Computed values

| compound | symmetry | method | remark | magnetic moment per atom [μB per atom] |
|---|---|---|---|---|
| ilmenite-type ZnMnO3 | - | r2SCAN meta-GGA | - | 0.60 |
| tetragonal SrBeN3 | P4/mbm, No. 127 | DFT (PBE) | - | 0.00 |
| Li2FeSiO4 | I-42m | r2SCAN+U | - | 0.00 |
| orthorhombic Zr3Ir3Bi2Sb | Imm2, No. 44 | r2SCAN+D4 | - | 0.00 |
| LiMn2Cr2O8 | Imm2 | r2SCAN meta-GGA | - | 0.00 |
| LiNbN2 | P63/mmc | r2SCAN meta-GGA | - | 0.00 |
| monoclinic Cd2NiOsO6 | P21/c, No. 14 | r2SCAN meta-GGA | - | 0.00 |
| hexagonal Ni3Se2S | P63/mmc, No. 194 | r2SCAN meta-GGA | - | 0.00 |
| Cs2GaH4I | P21/m | r2SCAN meta-GGA | - | 0.00 |
| cubic LiSrAlF6 | F-43m, No. 216 | r2SCAN0 | - | 0.00 |
| cinnabar HgTe | - | r2SCAN+D4 | - | 0.00 |
| body-centered tetragonal Li3BN2 | - | r2SCAN meta-GGA | - | 0.00 |
| monoclinic BeSi(PO4)2 | C2, No. 5 | r2SCAN meta-GGA | - | 0.00 |
| K2Sr(CO3)2 | R-3m | r2SCAN+rVV10 | - | 0.00 |
| orthorhombic Mn2CrBrCl5 | Pmn21, No. 31 | r2SCAN+U | - | 0.00 |
| orthorhombic RaIn2Te4 | Cccm, No. 66 | r2SCAN meta-GGA | - | 0.00 |
| tetragonal MnIr3Ga2 | P4/mmm, No. 123 | r2SCAN meta-GGA | - | 0.00 |
| KNi2Sb2 | C2/m | r2SCAN meta-GGA | - | 0.00 |
| triclinic La2Ti3Si2O13 | P1, No. 1 | r2SCAN meta-GGA | - | 0.00 |
| monoclinic SbICl2 | P21/m, No. 11 | r2SCAN+rVV10 | - | 0.00 |
| hexagonal LuAl3C3 | P63/mmc, No. 194 | r2SCAN meta-GGA | - | 0.00 |
| tetragonal Mg | I4/mmm, No. 139 | r2SCAN meta-GGA | - | 0.00 |
| Ba3Ni4C16 | Fmmm | r2SCAN+rVV10 | the magnetic order is undecided | 0.08 |
| Ca3Ni5Si | P-3m1 | r2SCAN meta-GGA | - | 0.00 |
| triclinic CuMn2O5 | P-1, No. 2 | r2SCAN+U | - | 0.62 |
| HgAuI3 | Cc | r2SCAN+rVV10 | - | 0.00 |
| hexagonal MgZrS2 | P63/mmc, No. 194 | r2SCAN meta-GGA | - | 0.00 |
| cubic CsAgF3 | Pm-3m, No. 221 | r2SCAN+rVV10 | - | 0.00 |
| RuPtAl2 | P4/mmm | r2SCAN meta-GGA | - | 0.00 |
| Ca2SiB7 | Pmc21 | r2SCAN meta-GGA | - | 0.00 |
| triclinic CsMo3Te6 | P-1, No. 2 | r2SCAN+rVV10 | - | 0.00 |
| tetragonal BaSnAs2 | I-42d, No. 122 | DFT (PBE) | - | 0.00 |